TASK predicts that ordered Ge$_{0.5}$Si$_{2.5}$N$_4$ (#82) has a theoretical minimum vertical band gap of 5.139 eV.
PBEsol+SOC predicts that C16H24Cl4CuN2 (C2) has a magnetic moment of 0.02 Bohr magnetons per atom.
EAM (force field) predicts that Fe$_3$Co$_2$Al$_3$ (#160) has a lowest q = 0 optical phonon frequency ν$_{opt}$ (minus sign if imaginary) of 127.9 1/cm.
r2SCAN+rVV10 predicts that NbTiPt$_2$S$_8$ (#12) has a mean bond length between the Ti site and its 6 nearest neighbours of 2.453 Å.
CHGNet 0.3.0 (machine-learned potential) gives FeGaO$_4$ (#109) (under biaxial strain of +1.6% in the (001) plane) an E$_{strain}$ of 2.579 meV per atom and a mean in-plane normal stress in the tension-positive convention of 2.443 GPa.
PET-OMAD-S (machine-learned potential) predicts that Mg2RuIn (P63/mmc) has a heat of formation of -0.05 eV per atom.
PET-OMat-S (machine-learned potential) predicts that Ta$_2$IrNi$_8$ (#12) (remark: without LO-TO splitting) has a highest Γ-point phonon frequency of 257 1/cm.
PET-MAD-S 1.6 (machine-learned potential) gives SrAu4In2 (I4/mmm) (remark: without LO-TO splitting) a highest Γ-point phonon frequency of 193 1/cm.
HISS predicts that C$_4$H$_4$S$_2$ (#4) has a theoretical minimum vertical band gap of 3.349 eV.
PET-OMat-S+D3(BJ) (machine-learned potential) gives 15R-ZnS (#160) a heat of formation of -0.87 eV per atom. In experiments on ZnS (phase not stated), the formation enthalpy is -202.9 kJ/mol (298.16 K).
DFT-r2SCAN gives Ni2Cu3 (Immm) (+1% biaxial strain in the (100) plane) an average DOS within approximately ±0.2 eV of the Fermi level of 0.885 states/eV per atom and a maximum local spin moment of 0.476 μB.
DFT (LDA) gives Ta$_8$Ru$_3$Cd (#123) an average DOS within approximately ±0.4 eV of the Fermi level of 0.857 states/eV per atom.